First-principles data

crystal & system & functional & remark & shortest Ru-Ti bond length between adsorbate and surface [Å] \\
\hline
RuCp2 adsorbed on TiN(111), with a full layer of O in the places of the next N & coverage 1.08 per nm², intact & vdW-DF2 & an idealized termination; a bond of the surface opens & 2.92 \\